- F⁻ attack on a MoO2(OH)-OMoO2OH cluster representing MoO3 with Mo–O bond rupture in aqueous medium, microsolvated with 1 extra explicit H₂O, c(etchant) = 1 mol L⁻¹, new group adds to the metal first: r2SCAN-D4/SMD//B3LYP-D4 (remark: this method missed its lab check; includes the metal's uptake of water; the metal may hold too few waters; with so few waters the separated reactants lie too high, so the etchant seems too reactive; forms with a further bridge, which can be much lower, were left out) Gibbs free energy of association of the separated reactants into the reactant complex at 25 °C -73.2 kJ/mol, G(TS1) − G(separated reactants) for Mo–F bond formation with H transfer at 25 °C -67.2 kJ/mol, free energy at 25 °C of the intermediate with the bond unbroken and a new non-aqua ligand on the metal centre, relative to the isolated reactants -91.5 kJ/mol, Gibbs free energy of TS2 (Mo–O bond cleavage with 2 H transfers) relative to the separated reactants at 25 °C -65.8 kJ/mol, Gibbs free energy of the product complex relative to the separated reactants at 25 °C -72.6 kJ/mol
- the aqueous cleavage of the Si-N bond of Si(NHSiH3)2(NH2)-NHSiH3 (a cluster model of silicon nitride) by HF with H3PO4, 3 further explicit waters, etchant at 1 mol/L, its parts already together, associative path: PBE0-D3(BJ)/SMD//B3LYP-D4 (remark: this method missed its lab check) Gibbs free energy of association of the separated reactants into the reactant complex at 25 °C -19.0 kJ/mol, G(TS1) − G(separated reactants) for Si–F bond formation with H transfer at 25 °C 21.6 kJ/mol, Gibbs free energy of the first intermediate (adduct) relative to the separated reactants at 25 °C -43.1 kJ/mol, free energy of the hydrogen-transfer transition state TS2 with respect to the isolated reactants at 25 °C -41.9 kJ/mol, free energy of intermediate 2 (an adduct) with respect to the isolated reactants at 25 °C -44.8 kJ/mol, relative Gibbs energy of TS3 (Si-N scission, 25 °C, separated reactants = 0) -22.3 kJ/mol
- the aqueous cleavage of the Ge-Ge bond of Ge(GeH3)(OH)2-GeH3 (a cluster model of germanium) by F⁻, no further explicit waters, etchant at 1 mol/L, associative path: LC-ωPBE-D3(BJ)/SMD//B3LYP-D4 (remark: this method missed its lab check; with so few waters the separated reactants lie too high, so the etchant seems too reactive) Gibbs free energy of association of the separated reactants into the reactant complex at 25 °C -20.2 kJ/mol, relative Gibbs energy of TS1 (Ge-F formation, 25 °C, separated reactants taken as zero) -3.8 kJ/mol, Gibbs free energy of the first intermediate (adduct) relative to the separated reactants at 25 °C -15.4 kJ/mol, ΔG(TS2, Ge–Ge cleavage) vs. separated reactants at 25 °C 44.6 kJ/mol, relative Gibbs energy ΔG of INT2 (bond cleaved, incoming group bound to the central atom, 25 °C, separated reactants as zero) 38.2 kJ/mol, relative Gibbs energy of the third transition state (hydrogen transfer, 25 °C, separated reactants = 0) 59.1 kJ/mol
- the aqueous cleavage of the Si-O bond of SiH(GeH3)2-OH (a cluster model of SiGe) by HF, 3 further explicit waters, etchant at 1 mol/L, associative path: ωB97M-V/C-PCM//B3LYP-D4 (remark: this method missed its lab check) Gibbs free energy of association of the separated reactants into the reactant complex at 25 °C 28.2 kJ/mol, ΔG(separated reactants → TS1) for Si-F formation with 2 H transfers at 25 °C 60.5 kJ/mol, free energy ΔG of the reaction intermediate referenced to infinitely separated reactants (adduct, 25 °C) 61.5 kJ/mol, Gibbs free energy of TS2 (Si–O bond cleavage with 2 H transfers) relative to the separated reactants at 25 °C 66.5 kJ/mol, Gibbs free energy of the product complex relative to the separated reactants at 25 °C 12.4 kJ/mol
- the aqueous cleavage of the Si-Si bond of Si(OH)3-SiH(SiH3)2 (a cluster model of silicon) by OH⁻, 3 further explicit waters, etchant at 1 mol/L, associative path: LC-ωPBE-D3(BJ)/SMD//B3LYP-D4 (remark: this method missed its lab check) Gibbs free energy of association of the separated reactants into the reactant complex at 25 °C -10.3 kJ/mol, G(TS1) − G(separated reactants) for Si–O bond formation with H transfer at 25 °C 42.5 kJ/mol, Gibbs free energy of the first intermediate (adduct) relative to the separated reactants at 25 °C 16.4 kJ/mol, relative Gibbs energy ΔG of INT2 (bond cleaved, incoming group bound to the central atom, 25 °C, separated reactants as zero) -18.6 kJ/mol, relative Gibbs energy of the third transition state (hydrogen transfer, 25 °C, separated reactants = 0) -11.3 kJ/mol, Gibbs free energy of the product complex relative to the separated reactants at 25 °C -94.7 kJ/mol
- aqueous acid attack by H3O⁺ on cluster-modeled GeO2 (Ge(OH)3-OGe(OH)3) with hydrolytic Ge-O bond rupture, 6 additional explicit water molecules, 1 M etchant, associative mechanism: LC-ωPBE-D3(BJ)/SMD//B3LYP-D4 (remark: this method missed its lab check; probably too high, as the hydronium must stay beside the bond) Gibbs free energy of association of the separated reactants into the reactant complex at 25 °C 20.8 kJ/mol, relative Gibbs energy of TS1 (Ge-O formation, 25 °C, separated reactants taken as zero) 48.7 kJ/mol, Gibbs free energy of the first intermediate (adduct) relative to the separated reactants at 25 °C 37.8 kJ/mol, free energy of the hydrogen-transfer transition state TS2 with respect to the isolated reactants at 25 °C 43.5 kJ/mol, free energy of intermediate 2 (an adduct) with respect to the isolated reactants at 25 °C 42.5 kJ/mol, relative Gibbs energy of the third transition state (hydrogen transfer, 25 °C, separated reactants = 0) 46.5 kJ/mol
- F⁻ attack on a Ge(OGeH3)2(OH)-OGeH3 cluster representing GeO2 with Ge–O bond rupture in aqueous medium, 3 additional explicit water molecules, 1 M etchant, associative mechanism: PBE0-D3(BJ)/SMD//B3LYP-D4 (remark: this method missed its lab check) Gibbs free energy of association of the separated reactants into the reactant complex at 25 °C 21.8 kJ/mol, relative Gibbs energy of TS1 (Ge-F formation, 25 °C, separated reactants taken as zero) 40.8 kJ/mol, Gibbs free energy of the first intermediate (adduct) relative to the separated reactants at 25 °C 27.4 kJ/mol, TS2 free energy vs. free reactants (2 H transfers, 25 °C) 75.1 kJ/mol, free energy of intermediate 2 (an adduct) with respect to the isolated reactants at 25 °C 77.4 kJ/mol, Gibbs energy ΔG at 25 °C of the third intermediate (an adduct) referenced to infinitely separated reactants 78.5 kJ/mol
- the aqueous cleavage of the Si-N bond of SiF3-N(SiH3)2 (a cluster model of silicon nitride) by H3PO4, no further explicit waters, etchant at 1 mol/L, associative path: ωB97M-V/SMD//B3LYP-D4 (remark: this method missed its lab check) Gibbs free energy of association of the separated reactants into the reactant complex at 25 °C 28.6 kJ/mol, relative Gibbs energy of TS1 (Si-O formation, 25 °C, separated reactants taken as zero) 29.8 kJ/mol, Gibbs free energy of the first intermediate (adduct) relative to the separated reactants at 25 °C 22.4 kJ/mol, free energy of the hydrogen-transfer transition state TS2 with respect to the isolated reactants at 25 °C 44.2 kJ/mol, free energy of intermediate 2 (an adduct) with respect to the isolated reactants at 25 °C 13.7 kJ/mol, relative Gibbs energy of TS3 (Si-N scission, 25 °C, separated reactants = 0) 25.7 kJ/mol
- Si–N bond cleavage in the silicon nitride cluster model Si(OH)3-NHSi(OH)3 by F⁻ with NH4⁺ in aqueous solution, microsolvated by 3 additional H2O, c(preassociated etchant) = 1 mol/L, associative path: ωB97M-V/SMD//B3LYP-D4 (remark: this method missed its lab check) Gibbs free energy of association of the separated reactants into the reactant complex at 25 °C -0.9 kJ/mol, relative Gibbs energy of TS1 (Si-F formation, 25 °C, separated reactants taken as zero) 30.9 kJ/mol, Gibbs free energy of the first intermediate (adduct) relative to the separated reactants at 25 °C 19.3 kJ/mol, free energy of the hydrogen-transfer transition state TS2 with respect to the isolated reactants at 25 °C 34.9 kJ/mol, free energy of intermediate 2 (an adduct) with respect to the isolated reactants at 25 °C 3.5 kJ/mol, relative Gibbs energy of TS3 (Si-N scission, 25 °C, separated reactants = 0) 18.7 kJ/mol
- reaction SiF3-Si(OH)3 + H2O (Si-Si cleavage, aqueous, Si cluster model), microsolvated by 3 additional waters, in pure water, associative channel: LC-ωPBE-D3(BJ)/SMD//B3LYP-D4 (remark: this method missed its lab check) Gibbs free energy of association of the separated reactants into the reactant complex at 25 °C 2.3 kJ/mol, ΔG(separated reactants → TS1) for Si-O formation with 2 H transfers at 25 °C 36.3 kJ/mol, free energy ΔG of the reaction intermediate referenced to infinitely separated reactants (adduct, 25 °C) 9.9 kJ/mol, G(TS2) − G(separated reactants) for Si–Si cleavage with H transfer at 25 °C 108.5 kJ/mol, Gibbs free energy of the product complex relative to the separated reactants at 25 °C -110.3 kJ/mol
- the aqueous oxidation of the Si-Ge bond of SiF3-Ge(GeH3)3 (a cluster model of SiGe) by H2O2, 3 further explicit waters, etchant at 1 mol/L, multistep oxidation: PBE0-D3(BJ)/SMD//B3LYP-D4 (remark: this method missed its lab check) Gibbs free energy of association of the separated reactants into the reactant complex at 25 °C 34.7 kJ/mol, G(TS1) − G(separated reactants) for Si–O bond formation with H transfer at 25 °C 35.8 kJ/mol, free energy ΔG of the reaction intermediate referenced to infinitely separated reactants (adduct, 25 °C) 32.4 kJ/mol, Gibbs free energy change from the free reactants to the second transition state (Ge–O bond forms as the Si–Ge and O–O bonds break and hydrogen is transferred) at 25 °C 48.8 kJ/mol, Gibbs free energy of the product complex relative to the separated reactants at 25 °C -411.5 kJ/mol
- combined attack of H3PO4 and H3O⁺ on a SiF3-OSiH3 cluster representing SiO2 with Si–O bond rupture in aqueous medium, microsolvated by 3 additional H2O, c(preassociated etchant) = 1 mol/L, associative path: ωB97M-V/SMD//B3LYP-D4 (remark: this method missed its lab check) Gibbs free energy of association of the separated reactants into the reactant complex at 25 °C 31.4 kJ/mol, relative Gibbs energy of TS1 (Si-O formation, 25 °C, separated reactants taken as zero) 41.4 kJ/mol, Gibbs free energy of the first intermediate (adduct) relative to the separated reactants at 25 °C 23.3 kJ/mol, free energy of the hydrogen-transfer transition state TS2 with respect to the isolated reactants at 25 °C 46.5 kJ/mol, free energy of intermediate 2 (an adduct) with respect to the isolated reactants at 25 °C 44.3 kJ/mol, Gibbs free energy of the product complex relative to the separated reactants at 25 °C 34.2 kJ/mol
- oxidation of the Si-Si bond in the silicon cluster model Si(SiH3)(OH)2-SiH3 by Br2 in aqueous solution, etchant conc. 1 M, single-step oxidation, 3 added explicit H₂O: ωB97M-V/C-PCM//B3LYP-D4 (remark: this method missed its lab check) Gibbs free energy of association of the separated reactants into the reactant complex at 25 °C 20.6 kJ/mol, TS free energy vs. isolated reactants (2 new Si-Br bonds, Si-Si and Br-Br cleaved) at 25 °C 69.9 kJ/mol, Gibbs free energy of the product complex relative to the separated reactants at 25 °C -331.7 kJ/mol
- OH⁻-induced splitting of the B–O bond in the borosilicate glass model B(OH)2-OSi(OH)3 under aqueous conditions, 2 additional explicit water molecules, 1 M etchant, associative mechanism: PBE0-D3(BJ)/SMD//B3LYP-D4 (remark: this method missed its lab check) Gibbs free energy of association of the separated reactants into the reactant complex at 25 °C -41.6 kJ/mol, relative Gibbs energy of TS1 (B-O formation, 25 °C, separated reactants taken as zero) 7.8 kJ/mol, Gibbs free energy of the first intermediate (adduct) relative to the separated reactants at 25 °C 5.6 kJ/mol, free energy of intermediate 2 (an adduct) with respect to the isolated reactants at 25 °C -38.4 kJ/mol, relative Gibbs energy of TS3 (B-O scission, 25 °C, separated reactants = 0) 13.9 kJ/mol, Gibbs free energy of the product complex relative to the separated reactants at 25 °C -37.1 kJ/mol
- aqueous cleavage of the Zn-O bond of Zn(OH)(H2O)2-OSn(OH)3 (a cluster model of an oxide of In, Ga, Zn or Sn, such as IGZO or ITO) by H2O2 (keeping its O-O bond), 3 additional explicit waters, etchant concentration 1 mol/L, via initial coordination of the entering group to the metal: ωB97M-V/SMD//B3LYP-D4 (remark: this method missed its lab check; includes the metal's uptake of water; the metal may hold too few waters; forms with a further bridge, which can be much lower, were left out) Gibbs free energy of association of the separated reactants into the reactant complex at 25 °C -102.0 kJ/mol, relative Gibbs energy of TS1 (Zn-O formation, 25 °C, separated reactants taken as zero) -83.1 kJ/mol, relative Gibbs energy of intermediate 1 (bond intact, new group other than H2O on the metal center, 25 °C, separated reactants = 0) -93.7 kJ/mol, relative free energy of the bond-intact second intermediate bearing a new non-aqua ligand on the metal (25 °C, sum of isolated reactants set to zero) -92.1 kJ/mol, relative Gibbs energy of TS3 (Zn-O scission, 25 °C, separated reactants = 0) -66.3 kJ/mol, Gibbs free energy of the product complex relative to the separated reactants at 25 °C -73.2 kJ/mol
- aqueous cleavage of the Sn-O bond of Sn(OH)3-OGa(OH)2(H2O) (a cluster model of an oxide of In, Ga, Zn or Sn, such as IGZO or ITO) by acid hydrolysis with H3O⁺, hydrolysis reaction, 3 additional explicit waters, etchant concentration 1 mol/L: r2SCAN-D4/SMD//B3LYP-D4 (remark: this method missed its lab check; includes the metal's uptake of water; the metal may hold too few waters; forms with a further bridge, which can be much lower, were left out) Gibbs free energy of association of the separated reactants into the reactant complex at 25 °C -85.5 kJ/mol, ΔGTS relative to the free reactants for Sn–O bond scission at 25 °C -37.8 kJ/mol